DFT results

| Crystal | Symmetry | Method | Electron effective mass [m_0] |
|---|---|---|---|
| C₂H₇ClN₄O₄Se | P1̄ | rVV10 | 3.21 |